Computed values

Co3NiCu4 (Fmm2); r²SCAN; net magnetic moment: 0.8 μB/atom
FeCo5Al4 (P4/mmm), (110) surface, 4.0 Å film; PBEsol; net magnetic moment: 0.6 μB/atom
Cr₂O₆Te, film with its surfaces parallel to the (001) planes, about 9 Å thick, with Se for the outermost O; PBEsol; net magnetic moment: 0.6 μB/atom
CrCo5 (Cm), (010) surface, 6.2 Å film; r²SCAN (remark: doubtful: the cells may be in different spin or electronic states, so their differences needn't come from the stated change); net magnetic moment: 2.1 μB/atom
Cu4Co2SiGeO10 (Cm); PBEsol; net magnetic moment: 0.3 μB/atom
LaFe intermetallic (R3̄m), (112̄0) facet, 3.9 Å film; PBEsol; net magnetic moment: 0.3 μB/atom
Cs2IrCl4Br2 (I4/mmm), (100) surface, 7.4 Å film; HSE12; net magnetic moment: 0.1 μB/atom
TiW₂Mn intermetallic (P4/nmm), (100) facet, 4.3 Å film; PBEsol; net magnetic moment: 0.2 μB/atom